Computed values

GGA-PBEsol predicts that the band of the symmetric N-H stretch of weakly hydrogen-bonded NH2 bonded to Si (7 modes per cell) at the reacting site before the step N-H* + MoCl5 → N-MoCl4* + HCl on β-Si3N4(0001) with 6.0 NH2 and 6.0 NH per nm² (1.5 nm² cell) has a mean length of the stretching bonds of 1.023 Å.
r²SCAN+rVV10 gives the band of the Si-Si stretch of SiH2 bonded to C and Si (mixed with the motion of the slab's own bonds; one mode per cell) at the reacting site after the step SiH3CH3(g) → SiH2CH3* + H* (at the two atoms of one dimer (bare Si and bare Si)) on bare Si(001) slab with the (2×1) reconstruction (simulation cell of 2.4 nm²) (remark: the product may have lower forms) a mean length of the stretching bonds of 2.339 Å, a Cartesian force constant between the bond's two atoms (along the bond) of 8.9 eV/Å² and a share of the named motion in the band of 56 %.
rev-vdW-DF2 predicts that the band of the Hf-N stretch of N bonded to two C and Hf (mixed with the rock of CH3 bonded to N; one mode per cell) at the reacting site after the step O-Hf(C5H5)(NMe2)2* → O-HfH(C5H5)(NMe2)* + MeN=CH2 (earlier: HfCp(NMe2)3 binds at O-H and loses NMe2 as HNMe2) on α-cristobalite SiO2(101) with 4.9 single silanols per nm² (1.6 nm² cell) (remark: the product may have lower forms) has a mean length of the stretching bonds of 2.013 Å.
rev-vdW-DF2 predicts that the band of the O-H stretch of OH bonded to Al (3 modes per cell) on amorphous Al2O3 with 7.2 OH/nm² (simulation cell of 1.1 nm²) (remark: one small patch, and a learned potential made the glass) has a mean length of the stretching bonds of 0.968 Å.
GGA-PBEsol gives the band of the Al-N stretch of NH2 bonded to Al and Hf (one mode per cell) at the reacting site after the step N-H* + HfCl4 → N-HfCl3* + HCl on (NH2 + H)/AlN(10-10) at full coverage (one NH2 atop each surface Al, one H atop each surface N) (simulation cell of 0.9 nm²) (remark: the product may have lower forms) a mean length of the stretching bonds of 1.915 Å.